{"compound": "orthorhombic IrNZr₃ (131)", "space_group": "Cmcm, #63", "method": "DFT (r2SCAN)", "surface energy [J/m2]": 1.97}
{"compound": "tetragonal AlTh₂ (101)", "space_group": "I4/mcm, #140", "method": "DFT (r2SCAN)", "surface energy [J/m2]": 1.29}
{"compound": "TiAg3", "space_group": "P4/nmm", "system": "(001) surface", "method": "DFT-PBEsol", "surface energy [J/m2]": 1.05}
{"compound": "orthorhombic GaLa₂N (150)", "space_group": "Cmcm, #63", "method": "DFT (r2SCAN)", "surface energy [J/m2]": 0.75}
{"compound": "tetragonal CuMnNiO₄ (110)", "space_group": "P4₁22, #91", "method": "r²SCAN+U", "surface energy [J/m2]": 1.14}
{"compound": "orthorhombic In₅Mg₂Rh (001)", "space_group": "Cmcm, #63", "method": "DFT (r2SCAN)", "surface energy [J/m2]": 0.46}
{"compound": "orthorhombic PdTiZr (011)", "space_group": "Amm2, #38", "method": "r²SCAN+rVV10", "surface energy [J/m2]": 2.04}
{"compound": "rhombohedral Bi₂Se₆Sr₃ (0001)", "space_group": "R3̄m, #166", "method": "r²SCAN+rVV10", "surface energy [J/m2]": 0.15}
{"compound": "tetragonal O₃SnZr (100)", "space_group": "I4/m, #87", "method": "DFT (r2SCAN)", "remark": "perhaps lowered by a distortion", "surface energy [J/m2]": 0.26}
{"compound": "Ni3RhSi4", "space_group": "Pm", "system": "(111) surface, no spin", "method": "DFT (r2SCAN)", "surface energy [J/m2]": 1.91}
{"compound": "double perovskite Ca₂O₆ScTa (111)", "method": "DFT-PBEsol", "surface energy [J/m2]": 1.31}
{"compound": "CuFe8Ga7Te8O48", "space_group": "P312", "system": "(10-11) surface", "method": "DFT (r2SCAN)", "surface energy [J/m2]": 1.04}
{"compound": "CaCuSb", "space_group": "P63/mmc", "system": "(10-12) surface", "method": "DFT (r2SCAN)", "surface energy [J/m2]": 0.79}
{"compound": "hexagonal Mg₂NSb (101̄0)", "space_group": "P6₃/mmc, #194", "method": "DFT (r2SCAN)", "surface energy [J/m2]": 0.91}
{"compound": "rhombohedral Ag₁₇AsPt₉ (011̄2)", "space_group": "R3m, #160", "method": "DFT (r2SCAN)", "surface energy [J/m2]": 1.23}
{"compound": "cubic Mg (magnesium)", "space_group": "P4₁32, #213", "system": "(520) facet", "method": "r²SCAN+rVV10", "surface energy [J/m2]": 0.83, "lab value": "Mg (P63/mmc): mean surface energy 0.79 J/m²"}
{"compound": "tetragonal Ag₇Nb₄O₂₄RbTa₄ (110)", "space_group": "I4mm, #107", "method": "DFT (r2SCAN)", "surface energy [J/m2]": 1.14}
{"compound": "ZnHfN2", "space_group": "Pna21", "system": "(001) surface", "method": "DFT (r2SCAN)", "remark": "may be polar", "surface energy [J/m2]": 1.96}
{"compound": "triclinic Ba₃Cl₂Ga₅KSe₁₀ (101)", "space_group": "P1, #1", "method": "r²SCAN+rVV10", "surface energy [J/m2]": 0.44}
{"compound": "trigonal Cl₆IrNi (0001)", "space_group": "P3̄1c, #163", "method": "r²SCAN+rVV10", "surface energy [J/m2]": 0.14}
{"compound": "monoclinic double perovskite CaMoO₆Sr₂ (113̄)", "method": "DFT (r2SCAN)", "surface energy [J/m2]": 1.04}
{"compound": "A15 IrTi₃ (111)", "space_group": "Pm3̄n, #223", "method": "DFT (r2SCAN)", "surface energy [J/m2]": 2.12}
{"compound": "KHoO2", "space_group": "R-3m", "system": "(0001) surface", "method": "DFT (r2SCAN)", "surface energy [J/m2]": 0.79}
{"compound": "trigonal In₂MoO₆ (011̄1)", "space_group": "P321, #150", "method": "r²SCAN+rVV10", "surface energy [J/m2]": 1.20}